Zn(C2H5)F* dissociation into ZnF* and C2H5* on Ir(111) by r2SCAN+rVV10//rev-vdW-DF2 (remark: this method puts whole depositions too far uphill) → reaction energy with each species adsorbed separately -0.77 eV
Si(111):H (1 H per top Si), etch step (*Si)SiH2F + HF(g) + H2O(g) → *SiH + H2O(g) + SiH2F2(g) (HF breaking the last Si-Si back bond, with H2O as the proton's relay), 1.15 nm² cell by HSE06-D3(BJ)//r2SCAN+rVV10 with a ωB97M-V cluster correction (remark: r2SCAN+rVV10 missed its lab check on barriers) → energy barrier from the adsorbed reactants to the transition state 1.06 eV, E(TS) − E(separated reactants) 0.34 eV, energy barrier for the back reaction from the adsorbed product complex 2.05 eV
a-InGaZnO (In:Ga:Zn = 1:1:2), In atom (neighbours O at 2.11, 2.12, 2.13, 2.16 and 2.21 Å; nearest metal Zn at 3.06 Å; 3.95 Å from the defect) at an O vacancy (charge +1; the missing O was bonded to 1 In and 2 Zn; nearest metals Zn at 1.7 Å, Zn at 2.2 Å, In at 2.2 Å, Zn at 2.8 Å and In at 3.2 Å) by HSE06 on r2SCAN geometries (remark: not checked against measurements; a learned potential made the glass; it may ionize in a larger cell; this method's Ga and In couplings were 30 to 70% too small in two measured radicals; the isotropic part lacks core polarization; this form is never the stable one in HSE06) → a_iso(¹¹⁵In) 105 MHz, ¹¹⁵In hyperfine interaction along the principal axis of weakest coupling 104 MHz, principal ¹¹⁵In hyperfine coupling constant of intermediate magnitude 104 MHz, largest-magnitude principal value of the ¹¹⁵In hyperfine tensor 106 MHz
Cl_O substitution in the Mo(110)/amorphous SiO2/Mo(110) sandwich containing 1.8 extra O per nm², 2.0 Å from the electrode's outer plane at interface 1, at a site bonded to 2 Mo + 1 Si, 8.9×10¹³ per cm² by PBEsol (remark: one site in one model; the defect moves or rebonds away from this site; includes another atom's leaving its site; includes a wider rearrangement of the stack; not checked against measurements) → defect formation energy at the electrode Fermi level, referenced to Cl2 and O2 molecules 1.46 eV
a-InGaZnO4, O atom (bonded to 2 In and 1 Ga; 3.68 Å from the defect) at interstitial H (charge +1; as a hydroxyl; nearest metals Zn at 2.4 Å, In at 2.7 Å, In at 2.9 Å, Zn at 2.9 Å and In at 2.9 Å) by LAK on r2SCAN geometries (remark: such values missed their lab check; a learned potential made the glass; includes a lasting rearrangement of the glass) → electric quadrupole coupling constant C_Q of the O-17 nucleus 4.55 MHz
amorphous La2O3 film on amorphous HfO2, O atom (bonded to 3 Hf at 2.17 to 2.24 Å and 1 La at 2.50 Å; 0.8 Å into the amorphous HfO2 from the interface) in a stack by HSE06 ΔSCF (remark: atoms' shifts narrowly missed their lab check; one small model of the interface; includes this model's interface dipole) → E_B − ⟨E_B⟩ for O 1s (average taken inside the amorphous La2O3) 1.34 eV
a-InGaZnO (In:Ga:Zn = 4:2:3), 24 Zn atoms, defect-free, quenched sample 4 by r2SCAN (remark: such values missed their lab check; a learned potential made the glass) → ⁶⁷Zn C_Q magnitude averaged over all sites 22.7 MHz, mean absolute ⁶⁷Zn quadrupolar coupling constant C_Q over the 20 sites coordinated by 4 O atoms 23.8 MHz, mean absolute ⁶⁷Zn quadrupolar coupling constant C_Q over the 4 sites coordinated by 5 O atoms 17.0 MHz
ordered InAs0.25P0.75 (#215), O-for-P substitution, an ordered alloy by HSE06 (remark: a charge may not be stable; this method missed its lab check) → q_min (lowest stable charge state) -1 e
a-InGaZnO (In:Ga:Zn = 3:1:2), In atom (with a share of the trapped electrons; neighbours O at 2.15, 2.27, 2.36 and 2.39 Å; nearest metal Zn at 2.91 Å; 2.65 Å from the defect) at interstitial H (charge -1; as a hydroxyl; nearest metals Zn at 2.3 Å, Zn at 2.5 Å, In at 2.6 Å, In at 2.6 Å and In at 2.9 Å) by HSE06 on r2SCAN geometries (remark: such values missed their lab check, which had only other elements; a learned potential made the glass; it may ionize in a larger cell; metals trap two of the electrons, and in HSE06 such forms are almost never as stable as charge +1) → ¹¹⁵In NMR quadrupolar coupling parameter C_Q -223 MHz, EFG asymmetry parameter η 0.41
interstitial B at the (112)[1-10] symmetric tilt grain boundary in θ-CuAl2, 1.21 solute atoms per nm² by r2SCAN (remark: may include another fault beside the boundary; a lower structure may exist; the solute's site lies off the boundary plane) → minimum B–Al separation 2.08 Å, minimum B–Cu separation 2.24 Å, normal expansion relative to the clean grain boundary 0.12 Å
the gas-phase reaction ZrCp2(NMe2)2 → ZrCp2(NMe2) + NMe2 by ωB97M(2)//PBE0-D3(BJ) (remark: not checked against measurements) → bond dissociation enthalpy at 298 K 293.1 kJ mol⁻¹
Si dangling bond (backed by two N and one O) with Sb in place of the Si near the interface of SiO2 on Si3N4, 0.7 Å into the amorphous Si3N4 from interface 2 by HSE06 (remark: one site in one model; the glass itself may hold the carrier; this method missed its lab check) → E_t − E_v (-1/-2), a-Si3N4 3.57 eV
loss of one H atom from adsorbed CCC(CH3)CO to the Ru(10-15) surface, leaving CCC(CH2)CO* and H* by rev-vdW-DF2 → C-H separation at the saddle point for the dissociating bond 1.49 Å, modulus of the imaginary harmonic frequency of the transition structure on a rigid slab 854 1/cm, q_ads(TS), net Bader charge -1.38 e, zero-point energy contribution to the forward activation barrier -0.17 eV
V_O + 2 H near the a-Al2O3/a-SiO2 interface, 0.6 Å into the amorphous Al2O3 from interface 1 by HSE06 (remark: one site in one model; this method missed its lab check) → isotropic HFCC (27Al) of the atom with the largest spin population, charge state +1 735.3 MHz
SiCl4 adsorbed on Si-terminated MnP-type RhSi(011) (axes b < a < c) by rev-vdW-DF2 (remark: this method missed its lab check) → E_ads (negative if bound) -0.43 eV, energy of formation from HCl(g), SiH4(g) and H2(g) -3.59 eV
the reaction CH2CH* → C2H2* + H* on Al-terminated Al3Ti(110) by harmonic transition-state theory on RPBE//rev-vdW-DF2 → base-10 logarithm of the forward reaction rate constant in s⁻¹ at 200 °C 6.0, base-10 logarithm of the forward reaction rate constant in s⁻¹ at 300 °C 7.2, base-10 logarithm of the forward reaction rate constant in s⁻¹ at 400 °C 8.0, common logarithm of the rate constant of the back reaction in s⁻¹ per site, at 300 °C and unit coverages 7.7
the aqueous cleavage of the Si-O bond of Si(OPO(OH)2)(OSiH3)2-OSiH3 (a cluster model of SiO2) by HF with H3O⁺, 3 further explicit waters, etchant at 1 mol/L, its parts already together, associative path by PBE0-D3(BJ)/SMD//B3LYP-D4 (remark: this method missed its lab check) → Gibbs free energy of the product complex relative to the separated reactants at 25 °C -9.4 kJ mol⁻¹
gas-phase dissociation SiF(OMe)2⁺ → SiF(OMe)⁺ + OCH3 by ωB97M-V//ωB97X-D3(BJ) (remark: not checked against measurements) → ΔE_diss(0 K) 5.37 eV
interstitial C impurity in the Σ23 (5 -14 3)/(-5 -13 6) asymmetric boundary of bcc Mo, misorientation angle 40.5°, site ranked 52 of 82 from the most stable by a learned potential, 0.66 solute atoms per nm² by RPBE (remark: not checked against measurements) → energy change on moving the solute from its most stable site in bulk Mo to this site (negative if bound) -0.89 eV
AlN (amorphous), reaction Al-N + NH3 → Al-NH2 + H-N of one molecule with one Al-N bond, at one 1.86 Å bond picked for a low transition state, with the attacked Al bonded to 4 N, and the leaving N to 4 Al at angles of 86°, 107° and 162° to the bond, with the molecule beside it, before it reacts by r2SCAN+rVV10 (remark: a learned potential made the glass; other bonds change too) → Al–N distance (attacked atom to leaving atom) 1.91 Å, separation between the Al under attack and the incoming molecule's N 2.66 Å, interatomic distance between the reacting molecule's N and the migrating H 1.07 Å, distance between the leaving N and the transferred H 1.58 Å
P21/c HfO2, clamped to the polar phase's (001) plane at 0% biaxial strain, in its own lowest orientation by PBEsol (remark: not checked against measurements) → min(a_pc, b_pc, c_pc) 5.018 Å, intermediate axis length of the pseudocubic unit cell 5.228 Å, max(a_pc, b_pc, c_pc) 5.260 Å
β-MoSi2 (#180), Ti interstitial by r2SCAN with HSE06 band edges (remark: an unsure finite-size correction; a lower state may be missing; this method missed its lab check on levels) → zero-phonon line for hole capture in charge state +1 0.28 eV, Franck–Condon shift for hole capture at charge +1 0.09 eV, FWHM at 300 K of the luminescence from hole capture by a centre of charge +1 0.16 eV
diffusion of the Ti vacancy along the (101) twin boundary in C54 TiSi2, with a the shortest axis and c the longest by PBEsol (remark: not checked against measurements) → migration barrier E_m, [010] direction 4.42 eV, migration barrier E_m, [-101] direction 3.20 eV, lowest activation energy for migration along the boundary minus that in the bulk -0.64 eV, migration barrier in the easiest direction minus the bulk's, plus the segregation energy -1.22 eV
the gas-phase silylation InF3 + Si2H6 → In(SiH3)F2 + SiH3F by transition-state theory with Eckart tunneling on ωB97M-V//ωB97X-D3(BJ) (remark: not checked against measurements) → log10 of the high-pressure-limit rate constant (cm³ molecule⁻¹ s⁻¹) at 100 °C -16.6, log10 of the high-pressure-limit rate constant (cm³ molecule⁻¹ s⁻¹) at 200 °C -16.1, log10 of the high-pressure-limit rate constant (cm³ molecule⁻¹ s⁻¹) at 300 °C -15.8, log10 of the high-pressure-limit rate constant (cm³ molecule⁻¹ s⁻¹) at 400 °C -15.5
cubic Laves phase Ir2La, r2SCAN structure by PBEsol + Boltzmann transport with a constant mean free path (remark: not checked against measurements) → Δρ_⊥/ρ_0 (orbital, averaged over three axes, Bλ = 100 T·nm) 3.0 %, Δρ_⊥/ρ_0 (orbital, averaged over three axes, Bλ = 1000 T·nm) 60 %, three-axis-averaged longitudinal orbital magnetoresistance at Bλ = 100 T·nm 0.82 %, three-axis-averaged longitudinal orbital magnetoresistance at Bλ = 1000 T·nm 10 %
dissociative attachment (e + PtO → Pt⁻ + O, gas phase) by CCSD(T)//ωB97X-D3(BJ) (remark: not checked against measurements; some of this molecule's thresholds have a large triples correction; includes a large, rough spin-orbit shift) → thermochemical threshold at 0 K 1.91 eV
single Al adatom at an A-type step on Al(111) with 50% Si in the edge row, at every other site by transition-state theory on RPBE with r2SCAN+rVV10's prefactor (remark: the same calculation in r2SCAN+rVV10 missed its lab check on barriers; the adatom is metastable, as it's lower once it enters or rearranges the surface; the added element's arrangement is assumed; the prefactor is assumed, and may be tenfold off; only a scale, as the barrier is under 3 kT) → single-path rate of adatom descent at the step via atomic exchange at 25 °C 1.2e+12 s⁻¹, single-path rate of adatom descent at the step via atomic exchange at 100 °C 1.5e+12 s⁻¹, single-path rate of adatom descent at the step via atomic exchange at 250 °C 1.9e+12 s⁻¹, single-path rate of adatom descent at the step via atomic exchange at 400 °C 2.1e+12 s⁻¹
unsaturated bond on a Ga atom bonded to three N atoms, close to the interface of SiO2 on the polar faces of Al0.25Ga0.75N, 0.6 Å into the Al0.25Ga0.75N from interface 1, the metal face, (0001), of Al0.25Ga0.75N against SiO2, total charge 0, reaction: Ga• + H2O → Ga-OH + H by RPBE (remark: one path at one site in one model; the released atom ends up bonded, not free; may include a change elsewhere in the stack; the products have a lower arrangement; not checked against measurements) → reverse reaction barrier 0.04 eV
am-SiO2 with a surface concentration of 4.1 Si-CH3 moieties per nm², C atom (in a molecule with no bond to the surface; bonded to 3 H and C; one of 2 alike) of intact adsorbed Hf(MeCp)2Me(OMe), coverage 0.69 per nm² by r2SCAN ΔSCF on r2SCAN+rVV10 geometries (remark: its lab check passed, but had no case like this; one small patch, and a learned potential made the glass) → C 1s core-electron binding energy (CEBE) from the adsorbate-free substrate's vacuum level on a scale anchored to one measured line 289.62 eV
D022 TaAl3, averaged over orientations, single crystal with fully diffuse surfaces, D022 structure by PBEsol + a Boltzmann size-effect model (remark: not checked against measurements; its bulk resistivity comes from a calculation that missed its lab check) → thin-film resistivity at 295 K and 5 nm thickness 77.1 μΩ-cm, thin-film resistivity at 295 K and 10 nm thickness 52.9 μΩ-cm, thin-film resistivity at 295 K and 20 nm thickness 39.1 μΩ-cm, thin-film resistivity at 295 K and 50 nm thickness 29.6 μΩ-cm
gas-phase dissociative ionization e⁻ + iPr → C3H6⁺ + H + 2 e⁻, parent molecule: isopropyl radical by PBE0-D3(BJ)//ωB97X-D3(BJ) (remark: not checked against measurements) → thermochemical threshold at 0 K 11.04 eV
isolated K⁰–Lu⁰ atom pair, lowest electronic state found, relative to the separate atoms by scalar-relativistic ωB97M-V (remark: not checked against measurements) → pair potential V(r) at r = 2.2 Å 2.666 eV, pair potential V(r) at r = 2.4 Å 1.567 eV, pair potential V(r) at r = 2.6 Å 0.948 eV, pair potential V(r) at r = 2.8 Å 0.595 eV, pair potential V(r) at r = 3 Å 0.362 eV, pair potential V(r) at r = 3.25 Å 0.043 eV